Computed values

Measurements on unstrained GeTe (rhombohedral, R3m) find a highest zone-centre phonon of 122 cm⁻¹ (A1 mode, Raman). We ran AM05 on α-germanium(II) telluride (+2.25% [0001]/[1-100] shear strain) (remark: without LO-TO splitting) and found that its highest phonon wavenumber at q = 0 (without LO–TO splitting) is 124 cm⁻¹.